DFT-r2SCAN run on Sr2IrSiSe6 (P2_1, monoclinic) finished: density = 5.27 g/cm³, energy above competing phases = 82 meV/atom, cohesive energy = 4.23 eV/atom, states at Fermi level = 0.15 per eV per atom
DFT-r2SCAN run on V2ZnSn2 (Pm, monoclinic) finished: volume = 20.2 Å³/atom
DFT-PBEsol run on CrMn3Ga2 (P4mm) finished: density = 8.57 g/cm³, states at Fermi level = 0.80 per eV per atom
DFT-r2SCAN run on Ba2Sr(BO3)2(001) slab (C2/m, monoclinic) finished: surface energy = 0.45 J/m2
r²SCAN+rVV10 run on Bi2S5 (P6_3/mmc, hexagonal) finished: density = 5.61 g/cm³, energy above competing phases = 263 meV/atom, cohesive energy = 2.99 eV/atom, states at Fermi level = 0.31 per eV per atom
DFT-r2SCAN run on Ta4Nb2Mn7 (R-3m) finished: volume = 15.1 Å³/atom
r²SCAN+U run on Cu2ZnNiO5 (P2/m) finished: volume = 9.9 Å³/atom
DFT-r2SCAN run on Ca2Y2O5 (Pbam, orthorhombic) finished: energy above competing phases = 70 meV/atom, cohesive energy = 6.47 eV/atom
r²SCAN+U run on ordered W0.5Mo0.5O3 (P2_1/c, monoclinic) finished: shear modulus = 45.9 GPa, Young's modulus = 99 GPa
r²SCAN+rVV10 run on HfRu2Se6 (Pmn2_1, orthorhombic) finished: volume = 20.4 Å³/atom
constrained RPA (on r²SCAN's bands without spin) run on VOI (Pmmn), bands: r2scan finished: repulsion U in the frontier d bands by constrained RPA = 3.0 eV, Hund's coupling J in the frontier d bands by constrained RPA = 0.41 eV, ratio U/W of the frontier d bands by constrained RPA = 1.32, ratio of the cost of moving an electron between two ions to its orbitals' spread by hopping = 1.53
DFT-r2SCAN run on Sr2AlIrS5 (Pnma, orthorhombic) finished: volume = 21.9 Å³/atom
DFT-r2SCAN run on Mo4CrMnFe2Pt8 (P4/mmm, tetragonal) finished: shear modulus = 127 GPa, Young's modulus = 322 GPa
r²SCAN+rVV10 run on Rb4Pd2O(AsO4)2(110) slab (P4_2/m, tetragonal) (remark: perhaps lowered by a distortion) finished: surface energy = 0.30 J/m2
r²SCAN with spin-orbit coupling, self-consistent run on NbFe2B4 (Immm, orthorhombic) finished: self-consistent anisotropy constant K in r2SCAN = 0.50 MJ/m³, self-consistent anisotropy energy per magnetic atom in r2SCAN = 0.094 meV
r²SCAN+U run on WO(BO3) (C2/m, monoclinic) (remark: the magnetic order is undecided) finished: net magnetic moment = 0.17 μB/atom
DFT-r2SCAN run on BaNiAlSi2 (P-3m1, trigonal) finished: volume = 20.2 Å³/atom
r²SCAN+U run on V7WO16 (Cm, monoclinic) finished: formation energy = -2.45 eV/atom
r²SCAN+U+rVV10 run on Co2ClF3 (R-3m, rhombohedral) (remark: the magnetic order is undecided) finished: largest atomic moment = 2.65 μB, magnetisation = 0.77 T, lead of parallel spins over the best other order = 0.0 meV per magnetic atom
DFT-r2SCAN run on BeFeS2 (R3m, rhombohedral) (remark: the magnetic order is undecided) finished: largest atomic moment = 3.06 μB, magnetisation = 0.00 T
DFT-HSE06 run on K3CuSb2 (P21) finished: theoretical band gap = 1.26 eV
DFT-HSE06 run on InWN3 (Cmme, orthorhombic) finished: theoretical band gap = 1.90 eV
DFT-r2SCAN run on CoNiB (Pnma, orthorhombic) finished: net magnetic moment = 0.54 μB/atom
DFT-PBEsol run on Li2Pd2H(100) slab (Cmce, orthorhombic) finished: surface energy = 1.16 J/m2
DFT-r2SCAN run on ScNiPt (Pnma, orthorhombic) finished: largest atomic moment = 0.36 μB, magnetisation = 0.09 T, size of the spin polarisation at Fermi level = 45 %, lead of parallel spins over the best other order = 6.5 meV per magnetic atom
DFT-r2SCAN run on PrMn2Si2(001) slab (I4/mmm, tetragonal) finished: surface energy = 1.56 J/m2
r²SCAN+U run on Sr2LaMn2FeO9 (P-3c1, trigonal) finished: net magnetic moment = 0.00 μB/atom
DFT-r2SCAN run on W2Mo2Fe3 (P6/mmm, hexagonal) finished: volume = 13.7 Å³/atom
DFT-r2SCAN run on ScIn2N3 (P3m1) finished: density = 5.85 g/cm³, energy above competing phases = 76 meV/atom, cohesive energy = 4.58 eV/atom, states at Fermi level = 0.05 per eV per atom
DFT-r2SCAN run on BaZn3O4 (Pmn2_1, orthorhombic) finished: formation energy = -1.89 eV/atom
DFT-r2SCAN run on CsBeVS3 (P6_3/mmc, hexagonal) finished: volume = 21.5 Å³/atom
r²SCAN+U run on Cu4Fe2O5 (C2, monoclinic) finished: density = 4.74 g/cm³